Crystal & Symmetry & Case & Functional & Remark & Result \\
\hline
wurtzite GaN & P63mc & Cd on Ga's site next to Ge on Ga's site, charge +1, spin 1/2, about C1 symmetry, nucleus: Ga with 4 N at 1.93 to 1.95 Å, 1.95 Å from the atom with the most spin, the lower in isotropic coupling's size of 2 such & DD-PBE0 on HSE06 geometries & - & C$_{Q}$(⁶⁹Ga) 14.1 MHz; site spin magnetisation (Voronoi-cell integration) -0.006 electrons \\
beta-Ga2O3 & C2/m & Li on Ga's site next to Si on Ga's site, charge +1, spin 1, on the Ga site with 4 O at a mean 1.84 Å and the Ga site with 4 O at a mean 1.84 Å, about C1 symmetry, nucleus: Ga with 6 O at 1.91 to 2.09 Å, 2.0 Å from the atom with the most spin & r2SCAN on HSE06 geometries & the sign means little, as η is near 1 & C$_{Q}$(⁶⁹Ga) -17.3 MHz \\